Simulation summary

[r²SCAN] carbon (Fd-3m), under (110)[001] shear, all other stress components relaxed: elastic strain energy per atom at a shear strain of 1.4% = 2.0 meV atom⁻¹, elastic strain energy per atom at a shear strain of 3.5% = 12.7 meV atom⁻¹, elastic strain energy per atom at a shear strain of 7% = 50.3 meV atom⁻¹, elastic strain energy per atom at a shear strain of 10.5% = 111.7 meV atom⁻¹, elastic strain energy per atom at a shear strain of 14% = 194.6 meV atom⁻¹, elastic strain energy per atom at a shear strain of 17.5% = 293.8 meV atom⁻¹
[r²SCAN] germanium (Fd-3m), uniaxial strain ⊥ (110), zero transverse strain: stored elastic energy at 18% elongation = 235.2 meV atom⁻¹, stored elastic energy at 21% elongation = 299.6 meV atom⁻¹, stored elastic energy at 24% elongation = 366.1 meV atom⁻¹, stored elastic energy at 27% elongation = 433.0 meV atom⁻¹, stored elastic energy at 30% elongation = 498.8 meV atom⁻¹
[r²SCAN] zirconium diboride (P6/mmm), AlB2-type crystal, [0001] shear loading on (11-20), cell otherwise free to relax: elastic strain energy per atom at a shear strain of 1.4% = 1.6 meV atom⁻¹, elastic strain energy per atom at a shear strain of 3.5% = 10.1 meV atom⁻¹, elastic strain energy per atom at a shear strain of 7% = 39.9 meV atom⁻¹, elastic strain energy per atom at a shear strain of 10.5% = 88.5 meV atom⁻¹, elastic strain energy per atom at a shear strain of 14% = 154.3 meV atom⁻¹, elastic strain energy per atom at a shear strain of 17.5% = 235.3 meV atom⁻¹
[r²SCAN] HfO2 (P21/c), baddeleyite structure, axes a < b < c, β = 100°, in biaxial tension in (100), equal strains in the plane, free along its normal: elastic strain energy per atom under a biaxial strain of 0.8% = 2.0 meV atom⁻¹, elastic strain energy per atom under a biaxial strain of 2% = 12.0 meV atom⁻¹, elastic strain energy per atom under a biaxial strain of 3% = 26.4 meV atom⁻¹, elastic strain energy per atom under a biaxial strain of 4% = 45.4 meV atom⁻¹, elastic strain energy per atom under a biaxial strain of 4.8% = 62.7 meV atom⁻¹, elastic strain energy per atom under a biaxial strain of 5% = 67.5 meV atom⁻¹
[r²SCAN] Ga2O3 (C2/m), β-gallia-type structure, axes b < c < a, β = 104°, in biaxial tension in (010), equal strains in the plane, free along its normal (remark: past the first instability in r2SCAN): elastic strain energy per atom under a biaxial strain of 8% = 136.0 meV atom⁻¹, elastic strain energy per atom under a biaxial strain of 8.5% = 151.5 meV atom⁻¹, elastic strain energy per atom under a biaxial strain of 9% = 167.1 meV atom⁻¹, elastic strain energy per atom under a biaxial strain of 10% = 198.9 meV atom⁻¹, elastic strain energy per atom under a biaxial strain of 11% = 230.2 meV atom⁻¹, elastic strain energy per atom under a biaxial strain of 12% = 262.1 meV atom⁻¹
[r²SCAN] silicon dioxide (P3121), α-quartz, under hydrostatic tension: strain energy at 0.8% mean linear strain = 0.8 meV atom⁻¹, strain energy at 2% mean linear strain = 4.9 meV atom⁻¹, strain energy at 3% mean linear strain = 10.7 meV atom⁻¹, strain energy at 3.5% mean linear strain = 14.2 meV atom⁻¹, strain energy at 3.8% mean linear strain = 16.5 meV atom⁻¹
[r²SCAN] gold (Fm-3m), under [110] uniaxial tensile stress: stored elastic energy at 1% elongation = 0.3 meV atom⁻¹, stored elastic energy at 2.5% elongation = 1.4 meV atom⁻¹, stored elastic energy at 3.1% elongation = 2.0 meV atom⁻¹, stored elastic energy at 3.8% elongation = 2.6 meV atom⁻¹, stored elastic energy at 4.3% elongation = 3.2 meV atom⁻¹, stored elastic energy at 5% elongation = 3.9 meV atom⁻¹
[r²SCAN] nickel monosilicide (Pnma), MnP-type phase, lattice parameters b < a < c, strained equibiaxially in tension parallel to (010), stress-free along the normal: elastic strain energy per atom under a biaxial strain of 20% = 302.2 meV atom⁻¹
[r²SCAN] rhodium metal (Fm-3m), under (111)[1-10] shear, all other stress components relaxed: elastic strain energy per atom at a shear strain of 1.4% = 1.2 meV atom⁻¹, elastic strain energy per atom at a shear strain of 3.5% = 7.5 meV atom⁻¹, elastic strain energy per atom at a shear strain of 7% = 29.2 meV atom⁻¹, elastic strain energy per atom at a shear strain of 10.5% = 62.6 meV atom⁻¹, elastic strain energy per atom at a shear strain of 12.2% = 82.5 meV atom⁻¹, elastic strain energy per atom at a shear strain of 14% = 103.3 meV atom⁻¹
[r²SCAN] W (Im-3m), in shear on (110) along [001], other stresses relaxed: elastic strain energy per atom at a shear strain of 1.4% = 1.5 meV atom⁻¹, elastic strain energy per atom at a shear strain of 3.5% = 9.5 meV atom⁻¹, elastic strain energy per atom at a shear strain of 7% = 36.7 meV atom⁻¹, elastic strain energy per atom at a shear strain of 10.5% = 81.2 meV atom⁻¹, elastic strain energy per atom at a shear strain of 14% = 140.7 meV atom⁻¹, elastic strain energy per atom at a shear strain of 17.5% = 211.9 meV atom⁻¹
[r²SCAN] ruthenium metal (P63/mmc), under (10-10)[0001] shear, all other stress components relaxed: elastic strain energy per atom at a shear strain of 14.9% = 151.8 meV atom⁻¹, elastic strain energy per atom at a shear strain of 15.8% = 164.2 meV atom⁻¹, elastic strain energy per atom at a shear strain of 17.5% = 183.5 meV atom⁻¹
[r²SCAN] tantalum metal (Im-3m), uniaxial strain ⊥ (100), zero transverse strain (remark: past the first instability in r2SCAN): stored elastic energy at 21% elongation = 445.2 meV atom⁻¹, stored elastic energy at 24% elongation = 550.6 meV atom⁻¹, stored elastic energy at 27% elongation = 659.8 meV atom⁻¹, stored elastic energy at 30% elongation = 772.0 meV atom⁻¹, stored elastic energy at 33% elongation = 885.1 meV atom⁻¹, stored elastic energy at 36% elongation = 998.7 meV atom⁻¹
[r²SCAN] aluminum nitride (P63mc), wurtzite, equibiaxial tensile strain in the (11-20) plane, out-of-plane stress relaxed: elastic strain energy per atom under a biaxial strain of 12% = 364.3 meV atom⁻¹, elastic strain energy per atom under a biaxial strain of 14% = 478.1 meV atom⁻¹, elastic strain energy per atom under a biaxial strain of 16% = 599.0 meV atom⁻¹, elastic strain energy per atom under a biaxial strain of 18% = 723.4 meV atom⁻¹, elastic strain energy per atom under a biaxial strain of 20% = 758.8 meV atom⁻¹
[r²SCAN] Al2O3 (R-3c), corundum-type structure, in compression along [0001], other stresses relaxed: energy increase ΔE over the unstrained state at 12% compressive strain = 188.8 meV atom⁻¹, energy increase ΔE over the unstrained state at 14% compressive strain = 259.7 meV atom⁻¹, energy increase ΔE over the unstrained state at 16% compressive strain = 342.8 meV atom⁻¹, energy increase ΔE over the unstrained state at 18% compressive strain = 438.6 meV atom⁻¹, energy increase ΔE over the unstrained state at 20% compressive strain = 547.7 meV atom⁻¹, energy increase ΔE over the unstrained state at 22% compressive strain = 670.6 meV atom⁻¹
[r²SCAN] molybdenum disilicide (I4/mmm), C11b structure, equibiaxial tension in the (110) plane, out-of-plane stress relaxed (remark: past the first instability in r2SCAN): elastic strain energy per atom under a biaxial strain of 10% = 339.6 meV atom⁻¹, elastic strain energy per atom under a biaxial strain of 12% = 457.3 meV atom⁻¹, elastic strain energy per atom under a biaxial strain of 14% = 581.3 meV atom⁻¹, elastic strain energy per atom under a biaxial strain of 16% = 707.9 meV atom⁻¹, elastic strain energy per atom under a biaxial strain of 18% = 831.5 meV atom⁻¹
[r²SCAN] niobium mononitride (Fm-3m), under [111] uniaxial tensile stress (remark: in r2SCAN the structure is unstable, or nearly so, even before it's strained): stored elastic energy at 1% elongation = 0.6 meV atom⁻¹, stored elastic energy at 2.5% elongation = 3.8 meV atom⁻¹, stored elastic energy at 5% elongation = 15.8 meV atom⁻¹, stored elastic energy at 7.5% elongation = 35.6 meV atom⁻¹, stored elastic energy at 10% elongation = 61.5 meV atom⁻¹, stored elastic energy at 12.5% elongation = 90.8 meV atom⁻¹
[r²SCAN] cerium dioxide (Fm-3m), CaF2-type, under pure shear stress on (111) along [11-2] (remark: past the first instability in r2SCAN): elastic strain energy per atom at a shear strain of 21% = 136.1 meV atom⁻¹, elastic strain energy per atom at a shear strain of 24.5% = 177.5 meV atom⁻¹, elastic strain energy per atom at a shear strain of 28% = 219.9 meV atom⁻¹, elastic strain energy per atom at a shear strain of 31.5% = 259.2 meV atom⁻¹, elastic strain energy per atom at a shear strain of 35% = 285.3 meV atom⁻¹
[r²SCAN] cadmium telluride (F-43m), under [111] uniaxial tensile stress: stored elastic energy at 1% elongation = 0.6 meV atom⁻¹, stored elastic energy at 2.5% elongation = 3.5 meV atom⁻¹, stored elastic energy at 5% elongation = 14.1 meV atom⁻¹, stored elastic energy at 7.5% elongation = 31.4 meV atom⁻¹, stored elastic energy at 10% elongation = 55.1 meV atom⁻¹, stored elastic energy at 12.5% elongation = 84.1 meV atom⁻¹
[r²SCAN] Ir (Fm-3m), in biaxial tension in (100), equal strains in the plane, free along its normal: elastic strain energy per atom under a biaxial strain of 0.8% = 3.8 meV atom⁻¹, elastic strain energy per atom under a biaxial strain of 2% = 23.0 meV atom⁻¹, elastic strain energy per atom under a biaxial strain of 4% = 86.1 meV atom⁻¹, elastic strain energy per atom under a biaxial strain of 6% = 180.6 meV atom⁻¹
[r²SCAN] copper (Fm-3m), [100] compression with full transverse and shear relaxation: energy increase ΔE over the unstrained state at 8% compressive strain = 14.1 meV atom⁻¹, energy increase ΔE over the unstrained state at 8.3% compressive strain = 15.0 meV atom⁻¹, energy increase ΔE over the unstrained state at 8.6% compressive strain = 15.9 meV atom⁻¹, energy increase ΔE over the unstrained state at 10% compressive strain = 19.7 meV atom⁻¹, energy increase ΔE over the unstrained state at 12% compressive strain = 25.1 meV atom⁻¹
[r²SCAN] TaN (Fm-3m), in shear on (110) along [1-10], other stresses relaxed (remark: in r2SCAN the structure is unstable, or nearly so, even before it's strained): elastic strain energy per atom at a shear strain of 14% = 145.0 meV atom⁻¹, elastic strain energy per atom at a shear strain of 17.5% = 198.7 meV atom⁻¹
[r²SCAN] platinum (Fm-3m), under (001)[110] shear, all other stress components relaxed (remark: a lower, probably false magnetic state was set aside): elastic strain energy per atom at a shear strain of 1.4% = 0.5 meV atom⁻¹, elastic strain energy per atom at a shear strain of 3.5% = 2.9 meV atom⁻¹
[r²SCAN] purple gold (Fm-3m), C1 (fluorite) structure, fully relaxed tensile deformation in the [100] direction: stored elastic energy at 1% elongation = 0.4 meV atom⁻¹, stored elastic energy at 2.5% elongation = 2.6 meV atom⁻¹, stored elastic energy at 5% elongation = 10.3 meV atom⁻¹, stored elastic energy at 7.5% elongation = 22.6 meV atom⁻¹, stored elastic energy at 10% elongation = 39.1 meV atom⁻¹, stored elastic energy at 12.5% elongation = 60.1 meV atom⁻¹
[r²SCAN] aluminum (Fm-3m), equitriaxial tensile stress state: strain energy at 0.8% mean linear strain = 2.6 meV atom⁻¹, strain energy at 2% mean linear strain = 15.6 meV atom⁻¹, strain energy at 4% mean linear strain = 57.8 meV atom⁻¹, strain energy at 6% mean linear strain = 121.0 meV atom⁻¹, strain energy at 8% mean linear strain = 200.2 meV atom⁻¹, strain energy at 10% mean linear strain = 290.8 meV atom⁻¹
[r²SCAN] gallium(III) arsenide (F-43m), ordered C-for-As substitution (1 per 8 As sites), Ga8As7C (F-43m), uncharged cell, stretched in the [111] direction with all other strains free to relax: stored elastic energy at 1% elongation = 0.8 meV atom⁻¹, stored elastic energy at 2.5% elongation = 5.0 meV atom⁻¹, stored elastic energy at 5% elongation = 19.8 meV atom⁻¹, stored elastic energy at 7.5% elongation = 43.2 meV atom⁻¹, stored elastic energy at 10% elongation = 74.3 meV atom⁻¹, stored elastic energy at 12.5% elongation = 110.8 meV atom⁻¹
[r²SCAN] silicon (Fd-3m), ordered Bi-for-Si substitution (1 per 16 Si sites), neutral Si15Bi supercell, space group F-43m, (111)[11-2] shear, all other stress components relaxed: elastic strain energy per atom at a shear strain of 1.4% = 0.5 meV atom⁻¹, elastic strain energy per atom at a shear strain of 3.5% = 2.9 meV atom⁻¹, elastic strain energy per atom at a shear strain of 7% = 10.7 meV atom⁻¹, elastic strain energy per atom at a shear strain of 10.5% = 22.6 meV atom⁻¹, elastic strain energy per atom at a shear strain of 14% = 38.9 meV atom⁻¹, elastic strain energy per atom at a shear strain of 17.5% = 60.2 meV atom⁻¹
[r²SCAN] gallium(III) nitride (P63mc), ordered In-for-Ga substitution (1 per 6 Ga sites), wurtzite phase, neutral Ga5InN6 cell with P31m symmetry, under uniaxial tensile stress in the [0001] direction: stored elastic energy at 1% elongation = 1.2 meV atom⁻¹, stored elastic energy at 2.5% elongation = 7.4 meV atom⁻¹, stored elastic energy at 5% elongation = 29.1 meV atom⁻¹, stored elastic energy at 7.5% elongation = 64.3 meV atom⁻¹, stored elastic energy at 10% elongation = 110.7 meV atom⁻¹, stored elastic energy at 12.5% elongation = 164.5 meV atom⁻¹
[r²SCAN] ruthenium aluminide (Pm-3m), uniaxial strain ⊥ (100), zero transverse strain (remark: run without spin, though a magnetic state lies lower at the highest stress; past the first instability in r2SCAN): stored elastic energy at 18% elongation = 317.7 meV atom⁻¹, stored elastic energy at 21% elongation = 409.0 meV atom⁻¹, stored elastic energy at 24% elongation = 503.4 meV atom⁻¹, stored elastic energy at 27% elongation = 597.2 meV atom⁻¹, stored elastic energy at 30% elongation = 689.7 meV atom⁻¹
[r²SCAN] aluminum arsenide (F-43m), under [110] uniaxial tensile stress: stored elastic energy at 1% elongation = 0.8 meV atom⁻¹, stored elastic energy at 2.5% elongation = 5.1 meV atom⁻¹, stored elastic energy at 5% elongation = 19.4 meV atom⁻¹, stored elastic energy at 7.5% elongation = 41.5 meV atom⁻¹, stored elastic energy at 10% elongation = 70.4 meV atom⁻¹, stored elastic energy at 12.5% elongation = 104.8 meV atom⁻¹
[r²SCAN] indium (I4/mmm), body-centred tetragonal structure, in tension along [100], other stresses relaxed (remark: in r2SCAN the structure is unstable, or nearly so, even before it's strained): stored elastic energy at 1% elongation = 0.2 meV atom⁻¹, stored elastic energy at 1.75% elongation = 0.5 meV atom⁻¹, stored elastic energy at 2.1% elongation = 0.7 meV atom⁻¹, stored elastic energy at 2.5% elongation = 0.9 meV atom⁻¹
[r²SCAN] titanium mononitride (Fm-3m), equitriaxial tensile stress state (remark: run without spin, though a magnetic state lies lower at the highest stress): strain energy at 0.8% mean linear strain = 5.1 meV atom⁻¹, strain energy at 2% mean linear strain = 30.0 meV atom⁻¹, strain energy at 4% mean linear strain = 111.8 meV atom⁻¹
[r²SCAN] tungsten carbide (P-6m2), WC structure, under uniaxial tensile stress along [2-1-10]: stored elastic energy at 15% elongation = 329.5 meV atom⁻¹, stored elastic energy at 17.5% elongation = 423.1 meV atom⁻¹, stored elastic energy at 20% elongation = 521.1 meV atom⁻¹, stored elastic energy at 22.5% elongation = 621.5 meV atom⁻¹, stored elastic energy at 25% elongation = 721.9 meV atom⁻¹, stored elastic energy at 27.5% elongation = 820.2 meV atom⁻¹